| formula | symmetry | system | theory | mean electron mass [electron masses] |
|---|---|---|---|---|
| 1T-HfSe2 | No. 164 | +3% strain along [0001], no Poisson relaxation | vdW-DF2 | 0.57 |